First-principles data

L12 AuCu3, +1.6% biaxial (001) strain at constant perpendicular cell length by DFT-PBE → N(E) within ~0.2 eV of E_F 0.303 states/eV per atom, strain energy per atom 5.820 meV/atom, ⟨σ_∥⟩ (tension positive) 4.226 GPa